DFT results

| Compound | Symmetry | Method | Self-trapped hole (STH) migration energy [eV] |
|---|---|---|---|
| Ca$_{3}$Ga$_{3}$Ge$_{2}$TaO$_{14}$ | P321, #150 | DFT (r2SCAN) | 0.55 |